{"compound": "CoNiRu", "space_group": "Imm2", "system": "(010) facet, 5.3 Å film", "method": "DFT-PBEsol", "surface energy γ [J/m^2]": 3.21}
{"compound": "MnP-type vanadium arsenide", "space_group": "Pnma", "system": "(001) facet, 12.5 Å film", "method": "PET-OMAD-S (machine-learned potential)", "surface energy γ [J/m^2]": 1.84}
{"compound": "B1 aluminum nitride", "system": "(001) facet, 10.1 Å film", "method": "DFT-PBEsol", "surface energy γ [J/m^2]": 1.58}
{"compound": "bcc iron", "system": "(110) facet, 9.8 Å film", "method": "DFT-PBEsol", "surface energy γ [J/m^2]": 2.92, "measured": "Fe (Im-3m): mean surface energy = 2.1 J/m² (generally measured just below the melting point)"}
{"compound": "ordered In₀.₇₅Ga₀.₂₅N", "space_group": "Cm", "system": "(010) facet, 6.9 Å film", "method": "SCAN", "remark": "doubtful: it includes the strain energy of another functional's geometry", "surface energy γ [J/m^2]": 1.50}
{"compound": "ordered Zr₀.₅Ti₀.₅Si₂", "space_group": "F222", "system": "(110) facet, 8.6 Å film", "method": "DFT-PBE", "surface energy γ [J/m^2]": 1.98}
{"compound": "fluorite-type CoSi2", "space_group": "Fm-3m", "system": "(111) surface, 15.5 Å film", "method": "DFT-r2SCAN", "surface energy γ [J/m^2]": 1.66}
{"compound": "In", "space_group": "I4/mmm", "system": "(001) surface, 11.3 Å film", "method": "PET-OMat-S (machine-learned potential)", "surface energy γ [J/m^2]": 0.37, "measured": "In (I4/mmm): mean surface energy = 0.63 J/m² (generally measured just below the melting point)"}
{"compound": "ordered IrGe₀.₅Si₀.₅", "space_group": "P2₁", "system": "(100) facet, 9.7 Å film", "method": "DFT-PBE", "surface energy γ [J/m^2]": 0.96}
{"compound": "Mg3Zn2HgO6", "space_group": "C2", "system": "(100) surface, 9.8 Å film", "method": "DFT-PBE", "remark": "doubtful: it includes the strain energy of another functional's geometry", "surface energy γ [J/m^2]": 1.09}
{"compound": "GaAlNAs", "space_group": "R3m", "system": "(112̄0) facet, 7.1 Å film", "method": "PW91", "remark": "doubtful: it includes the strain energy of another functional's geometry", "surface energy γ [J/m^2]": 0.07}
{"compound": "NiAs-type VP", "space_group": "P63/mmc", "system": "(10-10) surface, 13.4 Å film", "method": "rev-vdW-DF2", "remark": "doubtful: it includes the strain energy of another functional's geometry", "surface energy γ [J/m^2]": 1.96}
{"compound": "LaAuO₂", "space_group": "R3̄m", "system": "(112̄0) facet, 7.8 Å film", "method": "DFT-PBE", "surface energy γ [J/m^2]": 0.63}
{"compound": "RbTlO", "space_group": "P4/nmm", "system": "(100) facet, 5.1 Å film", "method": "SevenNet-l3i5+D3(BJ) (machine-learned potential)", "surface energy γ [J/m^2]": 0.21}
{"compound": "Ta₂NbSi₆", "space_group": "C222", "system": "(001) facet, 6.6 Å film", "method": "PET-OMAD-S (machine-learned potential)", "surface energy γ [J/m^2]": 2.31}
{"compound": "Pt₃TeSSe₄", "space_group": "Cm", "system": "(010) facet, 5.7 Å film", "method": "DFT-r2SCAN", "remark": "doubtful: it includes the strain energy of another functional's geometry", "surface energy γ [J/m^2]": 0.92}